Computed values

Formula; System; Functional; Remark; Result
PbGeSSe monolayer of the SnS structure type whose top side carries Ge and Se and whose bottom side carries Pb and S; in a form with the polar displacement along the diagonal, on its own relaxed lattice; r²SCAN; not checked against measurements; E_tot w.r.t. the polar form 26.29 meV per 4-atom cell
reaction NiCl2* → NiCl* + Cl* on Ni-terminated δ-Ni2Si(100) (axes b < a < c) precovered with 5.7 Cl per nm²; 1.05 nm² cell; r²SCAN+rVV10//rev-vdW-DF2; "the same calculation in rev-vdW-DF2 missed its lab check on clean surfaces' barriers; the saddle has no imaginary mode on a rigid slab"; "apparent activation energy relative to the gas-phase reactant -2.43 eV; transition-state energy relative to that on the clean surface, both referenced to the gas phase 1.04 eV"
solid C3H6AsN (SMILES C[As](C)C#N); molecular crystal, space group P-1, 2 formula units per primitive cell; PBE0-D4//rev-vdW-DF2; "the same calculation in rev-vdW-DF2 missed its lab check on differences between like compounds; melting and decomposition are ignored; the crystal's vibrations may need more k-points"; "log10 vapour pressure (Pa) at -25 °C 0.3; log10 vapour pressure (Pa) at 25 °C 2.7; log10 vapour pressure (Pa) at 75 °C 4.4; sublimation temperature at 1 Torr vapor pressure 284 K"
alpha-cristobalite SiO2 (101) surface carrying 4.9 × 10¹⁴ single silanols/cm²; band of the Si-Cl stretch of Cl bonded to Si (one mode per cell) at the reacting site after the step O-SiMe3* + SiH2Cl2 → O-SiH2Cl* + SiMe3Cl (earlier: SiMe3(NMe2) binds at O-H and loses NMe2 as HNMe2), 1.6 nm² cell; r²SCAN+rVV10; the product may have lower forms; "average length of the bonds undergoing the stretching vibration 2.060 Å; Cartesian harmonic force constant k coupling the two atoms along their bond 13.8 eV/Å²"